gas-phase dissociative ionization e⁻ + SiMe(NC4H8) → SiMe⁺ + NC4H8 + 2 e⁻, ligand: pyrrolidino | PBE0-D3(BJ)//ωB97X-D3(BJ) (remark: not checked against measurements) | thermochemical reaction threshold ΔE(0 K): 10.92 eV
ionizing electron–GaCl(OH)2 collision producing GaCl(OH) + OH⁺ + 2e in the gas phase | B2GP-PLYP-D3(BJ)//ωB97X-D3(BJ) (remark: not checked against measurements) | thermochemical reaction threshold ΔE(0 K): 17.23 eV
gas-phase dissociative electron attachment e⁻ + SnH2(NCMe) → SnH(NCMe)⁻ (as loosely held pieces) + H, NCMe: acetonitrile | ωB97M-V//ωB97X-D3(BJ) (remark: not checked against measurements) | thermochemical reaction threshold ΔE(0 K): 1.65 eV
gas-phase dissociative electron attachment e⁻ + Te(vinyl)2 → Te(vinyl) + C2H3⁻ | PBE0-D3(BJ)//ωB97X-D3(BJ) (remark: not checked against measurements) | thermochemical reaction threshold ΔE(0 K): 2.06 eV
the gas-phase dissociative ionization e⁻ + ReS3 → ReS2 + S⁺ + 2 e⁻ | PBE0-D3(BJ)//ωB97X-D3(BJ) (remark: not checked against measurements) | thermochemical reaction threshold ΔE(0 K): 15.30 eV
gas-phase dissociative ionization e⁻ + SnCl2(NCMe) → SnCl(NCMe) + Cl⁺ + 2 e⁻, NCMe: acetonitrile | r2SCAN-D4//ωB97X-D3(BJ) (remark: not checked against measurements) | thermochemical reaction threshold ΔE(0 K): 17.10 eV
gas-phase dissociative electron attachment e⁻ + HfMeF2 → HfMeF⁻ + F | r2SCAN-D4//ωB97X-D3(BJ) (remark: not checked against measurements) | thermochemical reaction threshold ΔE(0 K): 6.43 eV
gas-phase negative ion formation via e⁻ + RhOCl2 → RhCl2 + O⁻ | PBE0-D3(BJ)//ωB97X-D3(BJ) (remark: not checked against measurements) | thermochemical reaction threshold ΔE(0 K): 2.00 eV
dissociative (e,2e) reaction of gas-phase AlH(NCO) leading to neutral Al(NCO) and the H⁺ ion | r2SCAN-D4//ωB97X-D3(BJ) (remark: not checked against measurements) | thermochemical reaction threshold ΔE(0 K): 15.42 eV
gas-phase ion-pair formation e⁻ + InMe(NH2) → In(NH2)⁺ + CH3⁻ + e⁻ | B2GP-PLYP-D3(BJ)//ωB97X-D3(BJ) (remark: not checked against measurements) | thermochemical reaction threshold ΔE(0 K): 8.60 eV
gas-phase dissociative electron attachment e⁻ + InMe3(C2H4) → InMe2(C2H4) + CH3⁻ | r2SCAN-D4//ωB97X-D3(BJ) (remark: not checked against measurements) | thermochemical reaction threshold ΔE(0 K): 2.46 eV
gas-phase dissociative ionization e⁻ + tBu → CMe2⁺ + CH3 + 2 e⁻, parent molecule: tert-butyl radical | CCSD(T)//ωB97X-D3(BJ) (remark: not checked against measurements) | thermochemical reaction threshold ΔE(0 K): 11.65 eV
dissociative (e,2e) reaction of gas-phase SiHClI leading to neutral SiClI and the H⁺ ion | r2SCAN-D4//ωB97X-D3(BJ) (remark: not checked against measurements) | thermochemical reaction threshold ΔE(0 K): 15.85 eV
gas-phase ion-pair formation e⁻ + AlH2(vinyl) → AlH2⁺ + C2H3⁻ + e⁻ | CCSD(T)//ωB97X-D3(BJ) (remark: not checked against measurements) | thermochemical reaction threshold ΔE(0 K): 10.33 eV
gas-phase dissociative ionization e⁻ + GeH2Et → GeHEt⁺ + H + 2 e⁻ | B2GP-PLYP-D3(BJ)//ωB97X-D3(BJ) (remark: not checked against measurements) | thermochemical reaction threshold ΔE(0 K): 10.46 eV
the gas-phase dissociative ionization e⁻ + SeH(SH) → Se(SH)⁺ + H + 2 e⁻ | PBE0-D3(BJ)//ωB97X-D3(BJ) (remark: not checked against measurements; a ground state's spin is unsure) | thermochemical reaction threshold ΔE(0 K): 11.80 eV